With PET-MAD-S 1.6 (machine-learned potential), we obtain for Au2AlGaSSe3 in P1, no. 1 (remark: without LO-TO splitting) a highest zone-center phonon of 393 cm⁻¹.
With LDA, we obtain for intermetallic Ru2NiSn in P4/mmm, no. 123 (remark: without LO-TO splitting) a highest zone-center phonon of 280 cm⁻¹.
With PBEsol, we obtain for Li3CrO3H3 in R3, no. 146 (remark: without LO-TO splitting) a highest zone-center phonon of 1573 cm⁻¹.
With PBEsol, we obtain for Ga3TiSn2N2 (gallium titanium tin nitride) in P3m1, no. 156 (remark: without LO-TO splitting) a highest zone-center phonon of 749 cm⁻¹.